[r2SCAN meta-GGA] orthorhombic NbV₂C in Cmcm: bulk modulus K = 256 GPa
[r2SCAN meta-GGA] orthorhombic CaYGa in Pnma: bulk modulus K = 32 GPa
[r2SCAN meta-GGA] YAu2Al2 in P4/nmm: bulk modulus K = 113 GPa
[r2SCAN meta-GGA] orthorhombic Hf₂CuGe₄ in Cmcm: bulk modulus K = 127 GPa
[r²SCAN+U] monoclinic Ba₃CrHf₂O₉ in C2/m: bulk modulus K = 170 GPa
[r2SCAN meta-GGA] Nb₆Co₇ μ phase: bulk modulus K = 200 GPa
[r2SCAN meta-GGA] rhombohedral RhIr₂Pt in R3m: bulk modulus K = 322 GPa
[r²SCAN+U] orthorhombic Sr₂Mo₂O₅N in Pmmm: bulk modulus K = 186 GPa
[r2SCAN meta-GGA] Ba5ZrN4F2 in Amm2: bulk modulus K = 59 GPa
[r2SCAN meta-GGA] tetragonal ScMnGa₅ in P4/mmm: bulk modulus K = 81 GPa
[r²SCAN+rVV10] rhombohedral Sr₂MgRh in R3m: bulk modulus K = 22 GPa
[r²SCAN+rVV10] monoclinic C₁₁H₁₄Cl₂O in P2₁: bulk modulus K = 11 GPa
[r2SCAN meta-GGA] YMgAu in P-62m: bulk modulus K = 76 GPa
[r2SCAN meta-GGA] monoclinic Nd₂AlGe₆ in C2/m: bulk modulus K = 79 GPa
[r2SCAN meta-GGA] tetragonal BaCa₈ in I4/mmm: bulk modulus K = 16 GPa
[r²SCAN+rVV10] orthorhombic LaGaBiSb in C222₁: bulk modulus K = 61 GPa
[r2SCAN meta-GGA] rhombohedral Ti₂GaC in R3m: bulk modulus K = 148 GPa
[r2SCAN meta-GGA] tetragonal K₂MgV₂O₇ in P4₂/mnm: bulk modulus K = 40 GPa
[r2SCAN meta-GGA] monoclinic Ta₄Nb₅Rh₂ in C2/m: bulk modulus K = 208 GPa
[r²SCAN+rVV10] trigonal Rb₃Tl₂Br₉ in P-3m1: bulk modulus K = 20 GPa
[r2SCAN meta-GGA] hexagonal Na₂CdSn in P6₃/mmc: bulk modulus K = 27 GPa
[r2SCAN meta-GGA] Hf3Fe2Ni in P4/mmm: bulk modulus K = 154 GPa
[r2SCAN meta-GGA] orthorhombic MgAu₈In₂ in Immm: bulk modulus K = 116 GPa
[r2SCAN meta-GGA] ZrTiC in C2/m: bulk modulus K = 128 GPa